Simulation summary

At the PBEsol on rescaled r²SCAN geometries level, Cl trapped at a vacancy of C in CTa2 (P-3m1, #164) (Cl adjacent to 6 Ta) (remark: not checked against measurements; the lowest interstitial has a host atom off its site, which may take a high barrier to reach; in the undisturbed crystal it would dissolve less, bind to vacancies more strongly and perhaps move faster) shows an Eb of interstitial Cl to the vacancy (no ZPE, Eb > 0 for attraction) of 3.20 eV and an Eb(Cl–vacancy) for interstitial Cl (positive = bound, incl. r²SCAN ZPE) of 3.20 eV.